{"compound": "BaAs2 (barium arsenide)", "space_group": "Pc", "method": "AMSET (on r²SCAN's bands)", "mobility of electrons in the cell [cm²/(V s)]": 23.0, "mobility of holes in the cell [cm²/(V s)]": 6.2}
{"compound": "Na3AlH6", "space_group": "P21/c", "method": "HSE06", "theoretical band gap [eV]": 4.11}
{"compound": "CrMoO4 (chromium molybdenum oxide)", "space_group": "Cmmm", "method": "r2SCAN", "largest atomic moment [μB]": 2.33, "magnetisation [T]": 0.00, "lead of parallel spins over the best other order [meV per magnetic atom]": -32}
{"compound": "TiTaSi (titanium tantalum silicide)", "space_group": "Fddd", "system": "(013) surface", "method": "r2SCAN", "surface energy [J/m2]": 2.51}
{"compound": "SrMgP2O7 (strontium magnesium pyrophosphate)", "space_group": "P21/c", "method": "diffusion Monte Carlo on cohesion (with LDA's fixed nodes)", "cohesive energy by diffusion Monte Carlo [eV per atom]": 5.63}
{"compound": "Zr5Te4 (zirconium telluride)", "space_group": "I4/m", "method": "r²SCAN+rVV10", "formation energy [eV/atom]": -0.98}
{"compound": "NbMn2B4", "space_group": "Immm", "method": "r2SCAN", "volume [Å³/atom]": 8.9}
{"compound": "Hf-Ta-Ga compound HfTa3Ga2", "space_group": "Fmm2", "method": "r2SCAN", "mean linear thermal expansion at 300 K in the full quasi-harmonic approximation by r2SCAN [10⁻⁶/K]": 7.4, "share of the positive part of the expansion at 300 K that modes with a negative Grüneisen parameter cancel, by r2SCAN [%]": 0.00}